Calculated properties

hexagonal Ti2InC (P63/mmc, hexagonal), +2.4% (10-10) biaxial strain
functional: LDA
density of states within about 0.2 eV of the Fermi energy: 0.332 states/eV per atom

monoclinic Ba3Pb2SnS6 (C2, monoclinic)
functional: PBEsol
atomic volume: 28.5 Å³/atom

NaAg4Br5 (I4/mmm), +1.6% biaxial strain in the (001) plane
functional: optB88-vdW
computed E_gap: 0.87 eV

orthorhombic AuAgCu (Imm2, orthorhombic)
functional: PBEsol
remark: without LO-TO splitting
highest optical phonon frequency at Γ: 179 cm⁻¹

rhombohedral CaCd3ZnTe5 (R3m, rhombohedral)
functional: LDA
computed E_gap: 0.67 eV

tetragonal ZrCu5Sb (P4/mmm, tetragonal)
functional: HSE06
enthalpy of formation: 0.17 eV/atom

monoclinic CsRbLi3Br5 (Cm, monoclinic)
functional: r2SCAN
remark: without LO-TO splitting
highest optical phonon frequency at Γ: 343 cm⁻¹

rhombohedral Ga2Al3PSb4 (R3m, rhombohedral), +1.5% shear deformation between [0001] and [11-20]
functional: MACE-MPA-0 (machine-learned potential)
lowest q = 0 optical phonon frequency ν_opt (minus sign if imaginary): 35.07 cm⁻¹